Computed values

Formula, System, Theory, Remark, Result
"hydroxylated α-cristobalite SiO2(101) (4.9 OH/nm², single silanols)", "etch step (*NH)Si(CH3)3 + HF(g) → *NH2 + SiF(CH3)3(g) (HF breaking the last Si-N back bond), simulation cell of 1.63 nm²", rev-vdW-DF2//r²SCAN+rVV10, r2SCAN+rVV10 missed its lab check on barriers; a higher saddle may lie on the way; the saddle covers only a later part of the step, "E(TS) − E(adsorbed reactants) 0.62 eV; ETS (relative to separated reactants) -0.22 eV; largest forward energy span between any two states of the reaction profile, including desorption 0.62 eV"
H-terminated Ge(100)-(2×1) (one H per dimer atom), "etch step (*Ge)2(*GeH)Ge(NH2) + H2O(g) → (*Ge)2Ge(NH2)(OH) + *GeH2 (H2O breaking the Ge-Ge dimer bond), simulation cell of 1.28 nm²", rev-vdW-DF2//r²SCAN+rVV10, r2SCAN+rVV10 missed its lab check on barriers, E(TS) − E(adsorbed reactants) 1.11 eV; ETS (relative to separated reactants) 0.70 eV; reverse activation energy 0.74 eV